[r2SCAN+rVV10] amorphous silicon aluminum oxynitride (Al/(Si+Al) = 0.38, N/(N+O) = 0.1) (remark: a learned potential made the glass): high-frequency dielectric constant = 2.57, static dielectric constant = 6.04